Computed values

orthorhombic Sn₂CTe₆ (C222), at 1 GPa by DFT-PBE → maximum first-shell bond length around tellurium 2.817 angstrom, relative change in volume ΔV/V_0 -5.390 %
rhombohedral FeNiC₂O₆ (R3̄) by DFT-PBE (remark: not the ground state) → total magnetic moment per atom 0.60 Bohr magnetons per atom
In5AlP6 (Cm), +3% uniaxial strain along [001] by r2SCAN+D3(BJ) → effective mass of electrons 0.10 m_e
trigonal ordered In₀.₂₅Ga₀.₆₂₅Al₀.₁₂₅N (P3m1), under biaxial strain of +1.6% in the (0001) plane by GFN1-xTB (tight binding) → E_strain 3.917 meV atom⁻¹, mean biaxial stress (tension positive) 2.753 GPa